DFT results

## a-SiO₂ slab with 4.1 surface OH per nm², (1-ethyl-1,4-cyclohexadiene)(ethylbenzene)ruthenium adsorbed on a full inhibitor layer of trimethoxy(propyl)silane (bound by Si(nPr)(OMe)3 + H* → SiC5H13O2* + CH4O; 2.8 per nm²), less one molecule per cell,, 1.45 nm² supercell
transition-state theory on HSE06-D3(BJ)//r2SCAN+rVV10 results
remark: not checked against measurements; one patch of a glass that a learned potential made; the slab has a lower form; with estimated vibrations
molecular desorption activation energy from the local Arrhenius slope at 250 °C: 0.91 eV
log10[k_des,mol (s⁻¹)] at 150 °C: 8.3
log10[k_des,mol (s⁻¹)] at 250 °C: 10.3
log10[k_des,mol (s⁻¹)] at 350 °C: 11.7